Within r2SCAN meta-GGA, Zr substituting for Nb in YNbO4 (P2/c) (1 in 4) is found to have a net magnetic moment of the simulation cell (spin only) of 1 μ_B and a largest local spin magnetic moment μ_spin of 0.241 μ_B.

The Pb_{Tl} defect in ScTlGeBr6 (#149) (1 in every 6 substituted) was studied in DFT-LDA, where its net magnetic moment of the simulation cell (spin only) equals 1 μ_B and its largest local spin magnetic moment μ_spin equals 0.151 μ_B.

Within DFT-LDA, the P_{Se} defect in PbB2Se4 (#97) (1 in every 16 substituted) (remark: doubtful: the moment doesn't fit the electron count, so bands are partly filled on this k-mesh) is found to have a net magnetic moment of the simulation cell (spin only) of 0.644 μ_B and a largest local spin magnetic moment μ_spin of 0.354 μ_B.

Co substituting for Fe in Fe2TlSe2 (I4/mmm) (1 in 10) was studied in HSE06 hybrid DFT, where its net magnetic moment of the simulation cell (spin only) equals 34 μ_B and its largest local spin magnetic moment μ_spin equals 3.423 μ_B.

Hg substituting for Li in Li2CrO2F (P-3m1) (1 in 8) was studied in r2SCAN+rVV10 (remark: not the ground state), where its net magnetic moment of the simulation cell (spin only) equals 13 μ_B and its largest local spin magnetic moment μ_spin equals 2.609 μ_B.

Within r2SCAN meta-GGA, the v_{N} (q = 0) defect (site 1 of 4) in Zn3GaAlN4 (#9) (supercell of 36 atoms) is found to have a net magnetic moment of the simulation cell (spin only) of 1 μ_B and a largest local spin magnetic moment μ_spin of 0.044 μ_B.

Within r2SCAN meta-GGA, the Mn_{Nb} defect in NbVO5 (#62) (1 in every 4 substituted) is found to have a net magnetic moment of the simulation cell (spin only) of 2 μ_B and a largest local spin magnetic moment μ_spin of 2.366 μ_B.

Within DFT (PBEsol), the La_{Sr} defect in Sr3MoO6 (#148) (1 in every 12 substituted) is found to have a net magnetic moment of the simulation cell (spin only) of 0.999 μ_B and a largest local spin magnetic moment μ_spin of 0.175 μ_B.

Within r2SCAN0, the v_{Cd} (q = 0) defect (site 1 of 2) in MgCd2Zn3Te6 (#8) (supercell of 36 atoms) (remark: doubtful) is found to have a net magnetic moment of the simulation cell (spin only) of 2 μ_B.

The Sb_{Ca} defect in LiCa4B3N6 (#229) (12.5% Sb substitution) was studied in DFT-LDA (remark: doubtful), where its net magnetic moment of the simulation cell (spin only) equals 0.065 μ_B and its largest local spin magnetic moment μ_spin equals 0.006 μ_B.

The Mg_{Sn} (q = 0) defect (site 1 of 2) in CsRbMgSn (#38) (supercell of 32 atoms) was studied in TM (remark: doubtful: the moment doesn't fit the electron count, so bands are partly filled on this k-mesh), where its net magnetic moment of the simulation cell (spin only) equals 1.5 μ_B and its largest local spin magnetic moment μ_spin equals 0.058 μ_B.

Within optB86b-vdW, the Re_{Nb} defect in monoclinic AlNbO4 (#12) (1 in every 6 substituted) is found to have a net magnetic moment of the simulation cell (spin only) of 2.001 μ_B and a largest local spin magnetic moment μ_spin of 1.375 μ_B.

The v_{O} (q = 0) defect (next to 2 Ni and 2 Ti) in NiTi2O5 (#63) (supercell of 48 atoms) was studied in r2SCAN+rVV10, where its net magnetic moment of the simulation cell (spin only) equals 10 μ_B and its largest local spin magnetic moment μ_spin equals 1.654 μ_B.

Within r2SCAN+rVV10, the Pb_{Cu} defect in Cu2CrGaO4 (#12) (1 in every 8 substituted) (remark: doubtful) is found to have a net magnetic moment of the simulation cell (spin only) of 0.000 μ_B and a largest local spin magnetic moment μ_spin of 2.542 μ_B.

A neutral Te-on-Os antisite in RuOsTe4 (P2/m) (24-atom cell) was studied in DFT (PBEsol) (remark: doubtful), where its net magnetic moment of the simulation cell (spin only) equals 0.282 μ_B and its largest local spin magnetic moment μ_spin equals 0.041 μ_B.

The Cu_{Bi} defect in rhombohedral perovskite BiAlO3 (1 in every 8 substituted) was studied in TM, where its net magnetic moment of the simulation cell (spin only) equals 2 μ_B and its largest local spin magnetic moment μ_spin equals 0.787 μ_B.

Within DFT (PBEsol), the Ga_{Ge} defect (site 1 of 3) in CaGe2O5 (#2) (1 in every 8 substituted) is found to have a net magnetic moment of the simulation cell (spin only) of 1 μ_B and a largest local spin magnetic moment μ_spin of 0.219 μ_B.